| Crystal | Space group | Theory | Result |
|---|---|---|---|
| Tl2TeS2 | Imm2 | r2SCAN+rVV10 | calculated density 7.11 g cm⁻³; E_compound − E_competing phases 33 meV atom⁻¹; cohesive energy of the solid 2.94 eV/atom |
| Na2Ti5C3O4 | R-3m | DFT-r2SCAN | calculated density 4.42 g cm⁻³; E_compound − E_competing phases -11 meV atom⁻¹; cohesive energy of the solid 6.30 eV/atom; density of states at the Fermi energy 0.17 per eV per atom |
| Tl2BiInS4 | P2/m | DFT-r2SCAN | calculated density 6.91 g cm⁻³; E_compound − E_competing phases 16 meV atom⁻¹; cohesive energy of the solid 3.16 eV/atom |
| eta-Ti3N2 | - | r2SCAN+rVV10 | calculated density 5.15 g cm⁻³; E_compound − E_competing phases 9 meV atom⁻¹; cohesive energy of the solid 6.60 eV/atom; density of states at the Fermi energy 0.34 per eV per atom |